According to DFT (r2SCAN), a B dopant on a C site (B_C) in 4H-silicon carbide (polytype 4H, 0 charge state, near-C_3v site symmetry) has an average B–Si bond length (4 bonds of the defect B, 96-site supercell, single k-point) of 1.941 Å and a total spin magnetic moment of 1 μ_B.